1. otherwise H-covered Si(110), reaction Cl* + H* → HCl(g) (recombinative desorption) at two bonded surface atoms (Si-Cl and Si-H), 1.25 nm² cell: rev-vdW-DF2//r2SCAN+rVV10 (remark: r2SCAN+rVV10 missed its lab check on barriers) energy barrier 2.58 eV, E$_{b}$,rev referenced to the adsorbed products 0.01 eV, overall energy barrier including desorption (largest rise from any state to a later one) 2.85 eV
2. non-crystalline SiO$_{2}$ with 4.1 surface OH groups per square nanometer, reaction O-H* + Ru(acac)2(CO)2 → O-Ru(acac)(CO)2* + Hacac (Ru(acac)2(CO)2 = bis(acetylacetonato)dicarbonylruthenium), supercell area of 1.45 nm²: rev-vdW-DF2//r2SCAN+rVV10 (remark: r2SCAN+rVV10 missed its lab check on barriers; an approximate top, which may be no true saddle; crowded by its periodic images; one patch of a glass that a learned potential made; the saddle may be that of another motion; the slab has a lower form) barrier height measured from the adsorbed state 1.08 eV, E$_{TS}$ relative to the separated reactants -0.13 eV